DFT results

Compound & System & Theory & Remark & Result \\
\hline
elementary step CH$_{3}$CCC(CH$_{3}$)O* → CH$_{3}$CCCCH$_{3}$* + O* at the Co/Si-terminated (110) surface of CoSi$_{2}$ & - & optB88-vdW//rev-vdW-DF2 & the same calculation in rev-vdW-DF2 missed its lab check; the saddle has no imaginary mode on a rigid slab & forward activation barrier from the adsorbed reactant 0.85 eV; E$_{a}$,app (from the gas-phase reactant) -2.27 eV \\
[WF$_{2}$(OH)$_{4}$]2− in water & S = 1 state in an octahedral environment & ωB97M-V/SMD//B3LYP-D4 with no outer waters & - & HOMO level -6.300 eV; energy of the lowest unoccupied molecular orbital (which may be diffuse) 0.944 eV; ΔG$_{solv}$ (implicit solvent) -908.0 kJ/mol; dipole moment μ about the centre of mass 6.56 D \\